DFT results

compound & case & theory & remark & result \\
\hline
splitting of adsorbed SiH3N(C(CH3)(NCH3))(CH3) into surface-bound SiH3 and N,N'-dimethylacetamidinate fragments on the CoSi2(110) face terminated by both cobalt and silicon & Me-amd: N,N'-dimethylacetamidinate & rev-vdW-DF2 & not checked against measurements & reaction energy for separately adsorbed reactants and products -1.59 eV \\
the reaction N2H4* → 2 NH2* on Ru(0001) precovered with 1.3 hfac per nm² & 1.59 nm² cell, hfac: hexafluoroacetylacetonate & r²SCAN+rVV10//rev-vdW-DF2 & not checked against measurements & reaction energy for separately adsorbed reactants and products -1.11 eV \\
the reaction SiClCH3* → SiCH3* + Cl* on Ni/Si-terminated NiSi(010) (axes b < a < c) & - & r²SCAN+rVV10//rev-vdW-DF2 & not checked against measurements & reaction energy for separately adsorbed reactants and products -0.24 eV \\
surface reaction AlH2_ads → AlH_ads + H_ads on RuAl(110), Al/Ru termination & - & optB88-vdW//rev-vdW-DF2 & this method puts whole depositions too far uphill & reaction energy for separately adsorbed reactants and products -0.05 eV \\
low-k organosilicate glass (SiCOH) with a 1:3 CH3:Si ratio (Si30C10O55H30 supercell) & reaction Si-CH3 + HBr → Si-Br + CH4 of one molecule with one Si-CH3 bond, one bond chosen for a low TS, 1.83 Å long, coordination 3 O + 1 C at the attacked Si and 3 H + 1 Si at the leaving C, angles to the bond at that C 110°, 110°, 112° & PBE0-D3(BJ) on r²SCAN+rVV10 geometries & the same calculation in r2SCAN+rVV10 missed its lab check on reaction energies; the glass is a bond-switching model & reaction energy ΔE (from the isolated molecule and bare glass, byproduct released as gas, negative if favorable) -0.91 eV \\
reaction Hf(N(CH3)2)4* + H* → Hf(N(CH3)2)3* + HN(CH3)2* on Si-terminated HfSi(210) (axes b < c < a) & - & r²SCAN+rVV10//rev-vdW-DF2 & this method puts whole depositions too far uphill & reaction energy for separately adsorbed reactants and products -0.91 eV \\
amorphous SiOₓ with x = 1.75 (modelled as Si40O70) & reaction Si-Si + HBr → Si-Br + H-Si of one molecule with one Si-Si bond, lowest found in a search over such bonds & r²SCAN+rVV10 & this method missed its lab check on reaction energies; the glass is a bond-switching model & energy change on reaction, starting from the free gas and the gas-free glass (negative when favoured) -0.91 eV \\
surface reaction BHOC(CH3)(CHC(CH3)(O))_ads → acac_ads + BH_ads on Pt(111) & acac: acetylacetonate & optB88-vdW//rev-vdW-DF2 & not checked against measurements & reaction energy for separately adsorbed reactants and products 0.55 eV \\
cyclo[CCHCH2CHCHCHCHCH]* → cyclo[CCCH2CHCHCHCHCH]* + H* on Rh(100) & - & optB88-vdW//rev-vdW-DF2 & not checked against measurements & reaction energy for separately adsorbed reactants and products -0.09 eV \\
the reaction CHCC* → CHC* + C* on Hf/N-terminated HfN(100) & - & r²SCAN+rVV10//rev-vdW-DF2 & not checked against measurements & reaction energy for separately adsorbed reactants and products 1.13 eV \\
AlH3Cl* → AlH3* + Cl* over the clean Al-terminated D023-ZrAl3(110) surface & - & RPBE//rev-vdW-DF2 & this method puts whole depositions too far uphill & reaction energy for separately adsorbed reactants and products -0.37 eV \\
surface reaction CCCHCHCHCO_ads → CHCHCHCC_ads + CO_ads over Ir(100) & - & optB88-vdW//rev-vdW-DF2 & not checked against measurements & reaction energy for separately adsorbed reactants and products -1.04 eV \\
dissociation of adsorbed AlH2F into AlH2* and F* on Al-terminated NiAl(100) & - & rev-vdW-DF2 & this method puts whole depositions too far uphill & reaction energy for separately adsorbed reactants and products -0.10 eV \\
formation of SiH3SiH2* and H* from Si2H6* on the Co/Si-terminated CoSi(100) slab with Cl preadsorbed at an areal density of 8.5 nm⁻² & periodic surface cell of 1.17 square nanometres & RPBE//rev-vdW-DF2 & not checked against measurements; the surface itself rearranges; it may split as it lands; the layer rearranges into a higher form than its reference, and a lower one may exist & reaction energy for separately adsorbed reactants and products 2.06 eV \\
the reaction Al(N(CH3)2)2* + CuCl* → Al(N(CH3)2)2Cl* + Cu* on Al/Cu-terminated η2-CuAl(001) (axes b < c < a) & - & optB88-vdW//rev-vdW-DF2 & this method puts whole depositions too far uphill & reaction energy for separately adsorbed reactants and products -0.08 eV \\
a-Ta3N5 & reaction Ta-N + NH3 → Ta-NH2 + H-N of one molecule with one Ta-N bond, single representative site, r(Ta–N) = 2.08 Å, 6 N on the attacked Ta, 4 Ta on the leaving N, angles to the bond 99°/103°/110° & rev-vdW-DF2 on r²SCAN+rVV10 geometries & the same calculation in r2SCAN+rVV10 missed its lab check on reaction energies; a learned potential made the glass; other bonds change too; the search is unsure in glasses with a metal; the molecule splits at another bond first; the attacked bond doesn't fully break; the search may have missed a lower form & energy change on reaction, starting from the free gas and the gas-free glass (negative when favoured) 1.54 eV \\
amorphous Ga2O3 & reaction Ga-O + NH3 → Ga-NH2 + H-O of one molecule with one Ga-O bond, at one 1.84 Å bond picked as typical, with the attacked Ga bonded to 4 O, and the leaving O to 3 Ga at angles of 114° and 114° to the bond & r²SCAN+rVV10 & this method missed its lab check on reaction energies; a learned potential made the glass; other bonds change too; the search is unsure in glasses with a metal; the attacked bond doesn't fully break; includes a lasting rearrangement of the glass & energy change on reaction, starting from the free gas and the gas-free glass (negative when favoured) 1.01 eV \\
fluorinated monoclinic ZrO2(-111), with 18.0 F per nm² & etch step *ZrF4 + HCl(g) → *ZrF4-Cl + H (on 1 O), where Cl is shared with Zr (HCl splitting its H-Cl bond), at a site with one Zr that starts bonded to O at 1.97, O at 1.99, O at 2.24, F at 2.02, F at 2.07, F at 2.16 and F at 2.36 Å, 1.33 nm² cell & rev-vdW-DF2//r²SCAN+rVV10 & not checked against measurements; the product is barely a minimum; the surface is metastable, as it has a lower form & reaction energy ΔEr (product relative to isolated reactants) 1.21 eV \\
bare MgO(100) & ligand transfer O* + SiF4 → O-SiF3* + F*, which hands F to a top Mg atom (originally bonded to 5 O), 1.41 nm² cell & r²SCAN+rVV10 & not checked against measurements; a halogen has also taken the site of a surface O & minimum ΔE_rxn over the sites sampled (separated reactants → product) -1.51 eV \\
bare β-Si3N4(0001) & reaction H2O → OH* + H* (dissociative adsorption), computational cell spanning 1.50 nm^2 & rev-vdW-DF2//r²SCAN+rVV10 & not checked against measurements & E_product − E_separated reactants at the lowest-energy site found -3.85 eV \\
H-terminated Si(001)-(2×1) with rebonded SB steps & reaction SiH3(g) + H* → SiH4(g) (abstraction by a radical) at a surface Si atom that is rebonded to a step, 4.73 nm² simulation cell & r²SCAN+rVV10 & not checked against measurements & net reaction energy including product desorption, from separated reactants to separated products -0.49 eV; E(adsorbed products) − E(separated reactants), before desorption -0.72 eV; energy cost of desorbing the gaseous product from the surface 0.24 eV \\
Si0.5Ge0.5(100)-2×1 with one F saturating the dangling bond of each dimer atom & etch step (*Si)GeF3 + *Ge-F → *Si + *Ge + GeF4(g) (GeF4 leaving, with a neighbour's F; once the site has reacted with 2 F2), at the Ge that starts bonded to F at 1.70, F at 1.76, F at 1.76, F at 2.27 and Si at 2.37 Å, whose 2.37 Å bond breaks, 1.22 nm² cell & r²SCAN+rVV10 & this method missed its lab check on desorption; may include the relief of strain in an etched pit; one random arrangement of the alloy & ΔE_rxn (to separated products) 1.77 eV; energy required to desorb the volatile reaction product 0.54 eV \\
otherwise clean AlAs(110) & reaction SiH3* → SiH2* + H* (decomposition of an adsorbed fragment; the group's H moves to a surface Al atom that is two bonds from its site, and its Si atom bonds to a surface As atom that is three or more bonds from its site) at two bonded surface atoms (Al-SiH3 and As-H), 1.36 nm² cell & r²SCAN+rVV10 & not checked against measurements & ΔE_rxn (product minus reactant energy) 0.04 eV; reaction energy (to the product, at the best site found) -0.12 eV \\
(101)-oriented alpha-cristobalite SiO2 with a silanol number of 4.9 OH/nm2 (all single silanols) & reaction O-GaEt2* + OH → O-GaEt(CH2CH2)* + H2O (hydrogen abstraction by a radical; following O-H* + GaEt3 → O-GaEt2* + C2H6; the grafted Ga is bonded to one O and one OH of the surface), computational cell spanning 1.63 nm^2 & HSE06-D3(BJ)//r²SCAN+rVV10 & not checked against measurements & reaction energy after byproduct desorption, relative to the separated reactants -0.94 eV; energy of reaction with all products still adsorbed, relative to the isolated reactants -1.49 eV; ΔE for desorption of the volatile product 0.55 eV \\